Calculated properties

At the r2SCAN+rVV10 level, rubidium germanium tribromide (RbGeBr3) (space group P212121) shows a density ρ of 4.07 g/cc, an energy relative to competing phases of -9 meV/atom and a cohesive energy per atom of 3.06 eV per atom.